formula, symmetry, system, functional, remark, E_vac − EF [eV]
cubic Pd₂ZnIn, "Fm3̄m, cubic", "(110)-oriented surface, 4.4 Å thick film", DFT (r2SCAN), -, 4.44
orthorhombic FeRh₂Al₈, "Immm, orthorhombic", "(001)-oriented surface, 5.3 Å thick film", hybrid DFT (HSE06), not the ground state, 4.27
tetragonal Ta₂Nb, "I4/mmm, tetragonal", "(100)-oriented surface, 8.2 Å thick film", hybrid DFT (HSE06), -, 3.58
ScAuAg, -, "(110) thin film, ≈7-Å-thick layer", HISS, -, 4.12
tetragonal ZrTa₂Nb₃, "P4/mmm, tetragonal", "(110)-oriented surface, 9.3 Å thick film", AM05, -, 3.92
RhAu8, I4/mmm, "(001) surface, 6.1 Å film", hybrid DFT (HSE06), -, 5.16
hexagonal Sc₈Te, "P6̄2m, hexagonal", "(101̄0)-oriented surface, 14.5 Å thick film", r²SCAN+SOC, -, 3.38
InGaAs2, R-3m, "(11-20) surface, 3.9 Å film", r²SCAN+SOC, doubtful, 4.81
rhombohedral Mn₂AuC, "R3̄m, rhombohedral", "(112̄0)-oriented surface, 8.6 Å thick film", BEEF-vdW, -, 4.50
ScAu₈Ag₂, -, "(100) thin film, ≈14-Å-thick layer with the outermost Ag substituted by Cu, indices in the ordered crystal's lattice basis", hybrid DFT (HSE06), -, 4.50
tetragonal Sc₂MoMn, "P4mm, tetragonal", "(110)-oriented surface, 8.5 Å thick film", DFT-PBEsol, -, 3.60
WTiC2, P31m, "(10-10) surface, 5.9 Å film", HISS, -, 5.48